Simulation summary

We ran PBEsol+SOC on Cs3NaH4 [Pmmm, no. 47] and found that its electron band mass is 0.47 m_e.
When InAsO4 [Cmcm, no. 63] is calculated with LDA, the electron band mass is 0.29 m_e.
We ran MACE-MPA-0 (machine-learned potential) on LuSi2NbO8 [I-4m2, no. 119] and found that its wavenumber of the lowest-lying optical phonon at the Brillouin zone centre (negative if imaginary) is 136.2 cm⁻¹.
When Al7Ni2Ca3 [R-3m, no. 166] is calculated with PBE, the maximum spin magnetic moment on a single atom is 0.000 Bohr magnetons.